Calculated properties

HSE03 gives rhombohedral YFe2NiGa4 (R-3m) a magnetic moment of 0.7 μB per atom.

GLLB-SC gives tetragonal Ba2AgLiTe2F2 (P-4m2) (applied [001]–[100] shear of +6.75%) a calculated smallest direct gap of 3.477 eV.